Calculated properties

Within AM05, substitutional aluminum on the zinc site (site 2 of 3) in Mg<sub>3</sub>CdZn<sub>4</sub>O<sub>8</sub> [#5] (doped with 12.5% aluminum) is found to have a calculated largest gap near E<sub>F</sub> of 1.601 eV and a calculated energy gap between occupied and unoccupied states of 0.000 eV.

Y<sub>4</sub>PtIn<sub>3</sub>(110) surface [#123] (t<sub>film</sub> = 7.5 Å) was studied in HSE06 hybrid DFT, where its mean density of states in a window of roughly ±0.2 eV centred on E<sub>F</sub> equals 0.625 states/eV per atom.

gallium antimonide(001) surface [#136] (t<sub>film</sub> = 4.3 Å) was studied in GGA-PBEsol, where its surface energy per unit area equals 0.44 J/m2.

YTi<sub>2</sub>Al<sub>4</sub>(100) surface [#139] (t<sub>film</sub> = 3.4 Å) was studied in BLYP (remark: doubtful: it includes the strain energy of another functional's geometry), where its surface energy per unit area equals 1.20 J/m2.

Within r2SCAN meta-GGA, FeRhAl<sub>2</sub> [#123] is found to have a mean density of states in a window of roughly ±0.2 eV centred on E<sub>F</sub> of 0.609 states/eV per atom, an avg. Fermi velocity v<sub>F</sub> of 3.409 10⁵ m/s, a spin polarisation in the vicinity of the Fermi level of -65.59 % and a max. atomic spin moment m<sub>s</sub> of 0.472 Bohr magnetons.

A neutral interstitial carbon atom in Ti<sub>4</sub>Ir<sub>3</sub> [#176] (calculated in a cell of 28 atoms) was studied in DFT-LDA, where its mean density of states in a window of roughly ±0.4 eV centred on E<sub>F</sub> equals 0.756 states/eV per atom.

A neutral La vacancy in La3Co2In4 [P3] (27-atom cell) was studied in DFT-LDA, where its mean density of states in a window of roughly ±0.4 eV centred on E<sub>F</sub> equals 0.883 states/eV per atom, its total spin magnetic moment of the cell equals 0.001 Bohr magnetons and its max. atomic spin moment m<sub>s</sub> equals 0.002 Bohr magnetons.

A neutral palladium monovacancy in Zr<sub>4</sub>RuPd [#123] (relative to the pure elements, supercell of 24 atoms) was studied in r2SCAN+SOC, where its defect formation enthalpy ΔH<sub>f</sub> equals 2.29 eV.

Within GGA-PBEsol, a neutral selenium monovacancy in a sheet of WMoS<sub>3</sub>Se (relative to the pure elements, supercell of 36 atoms) is found to have a defect formation enthalpy ΔH<sub>f</sub> of 2.55 eV.

Substitutional cobalt on the copper site (site 1 of 4) in Mg<sub>3</sub>ZrCu<sub>8</sub> [#156] (1-in-24 replacement) was studied in SevenNet-l3i5 (machine-learned potential), where its substitution energy E<sub>sub</sub> equals 0.42 eV.

A neutral Ni vacancy in YHfNi [P4/nmm] (24-atom cell, from the pure elements) was studied in SevenNet-l3i5 (machine-learned potential) (remark: doubtful: it relaxed to a cell whose proportions differ from the given one's by over 8%), where its defect formation enthalpy ΔH<sub>f</sub> equals 1.91 eV.

NbWMoSe<sub>6</sub> [#8] was studied in r2SCAN+D3(BJ), where its ΔE<sub>f</sub> equals -0.78 eV/atom.

Within HSE06 hybrid DFT, a neutral nitrogen monovacancy in Zr<sub>3</sub>PtN [#63] (relative to the pure elements, supercell of 30 atoms) (remark: doubtful: it includes the strain energy of another functional's geometry) is found to have a defect formation enthalpy ΔH<sub>f</sub> of 4.14 eV.

CdHg<sub>3</sub>S<sub>2</sub>Te<sub>2</sub> [#38] was studied in EV93, where its calculated energy gap between occupied and unoccupied states equals 0.000 eV.

Within r2SCAN meta-GGA, Cs2RuCl6 [Fm-3m] is found to have a max. atomic spin moment m<sub>s</sub> of 1.416 Bohr magnetons.

Pd3In [Pmmn] was studied in HSE06 hybrid DFT, where its mean density of states in a window of roughly ±0.2 eV centred on E<sub>F</sub> equals 0.281 states/eV per atom.

TiWNiCu [#99] was studied in PET-OMat-S (machine-learned potential), where its bulk modulus B<sub>0</sub> equals 178 GPa.

The (010) surface of La2PdNiCu [P21/m] (4.1 Å film) was studied in r2SCAN meta-GGA, where its mean nearest-neighbor separation equals 2.506 Å, its distance between the top and bottom atomic planes of the slab equals 2.518 Å and its minimum distance between any two atoms equals 2.274 Å.

Within r2SCAN+rVV10, TaCrN(10-10) surface [#157] (t<sub>film</sub> = 8.7 Å) (remark: doubtful: it includes the strain energy of another functional's geometry) is found to have a surface energy per unit area of 2.65 J/m2.

Within BEEF-vdW, Rh<sub>2</sub>NiZn<sub>3</sub>(10-10) surface [#164] (t<sub>film</sub> = 7.2 Å) is found to have a mean density of states in a window of roughly ±0.2 eV centred on E<sub>F</sub> of 0.865 states/eV per atom.

Within PET-OMAD-S (machine-learned potential), Nb<sub>5</sub>Ru<sub>3</sub>(110) surface [#123] (t<sub>film</sub> = 6.7 Å) is found to have a surface energy per unit area of 2.27 J/m2.

Within DFT-LDA, thallium gallium sulfide [#23] is found to have a ΔE<sub>f</sub> of -0.41 eV/atom.

NiSiP<sub>2</sub> [#115] was studied in PBEsol+DMFT, where its max. long-lived d moment (PM state) equals 0.092 Bohr magnetons and its highest instantaneous on-site magnetic moment of the d electrons equals 1.020 Bohr magnetons.

Within GGA-PBEsol, a neutral palladium-on-niobium antisite in Nb<sub>2</sub>Pd<sub>9</sub>Sb [#123] (calculated in a cell of 24 atoms) is found to have a mean density of states in a window of roughly ±0.4 eV centred on E<sub>F</sub> of 0.540 states/eV per atom.

Within r2SCAN-L, a neutral N interstitial in Sc4AuSeS2 [P2/m] (32-atom cell) is found to have a mean density of states in a window of roughly ±0.4 eV centred on E<sub>F</sub> of 0.552 states/eV per atom.

CdHg<sub>2</sub>STe<sub>2</sub>(100) surface [#44] (t<sub>film</sub> = 6.7 Å) was studied in SCAN+rVV10 (remark: doubtful: it includes the strain energy of another functional's geometry), where its surface energy per unit area equals 0.32 J/m2.

The (100) surface of Ag2InGaTe4 [I-42m] (15.7 Å film) was studied in PET-OMat-S (machine-learned potential), where its surface energy per unit area equals 0.38 J/m2.

Mg<sub>3</sub>Cd<sub>4</sub>S<sub>4</sub>Se<sub>3</sub> [#1] was studied in r2SCAN meta-GGA, where its calculated largest gap near E<sub>F</sub> equals 2.014 eV and its calculated energy gap between occupied and unoccupied states equals 2.014 eV.

A neutral gallium monovacancy in Ga<sub>2</sub>TaSbO<sub>8</sub> [#65] (calculated in a cell of 24 atoms) was studied in r2SCAN meta-GGA, where its average displacement of first-nearest-neighbor atoms away from the defect site equals 0.106 Å and its maximum change in position of a host atom equals 0.470 Å.

Sb substituting for S (next to 6 Sr) in Sr4PbS5 [I4/mmm] (1 in 25) was studied in SevenNet-l3i5 (machine-learned potential), where its substitution energy E<sub>sub</sub> equals 3.46 eV.

Within r2SCAN meta-GGA, a neutral titanium monovacancy (site 1 of 3) in TaTi<sub>5</sub>O<sub>12</sub> [#12] (calculated in a cell of 36 atoms) is found to have an average displacement of first-nearest-neighbor atoms away from the defect site of 0.145 Å and a maximum change in position of a host atom of 0.206 Å.

YAgOSe(11-20) surface [#166] (t<sub>film</sub> = 9.9 Å) was studied in TASK, where its CBM depth below vacuum equals 3.09 eV.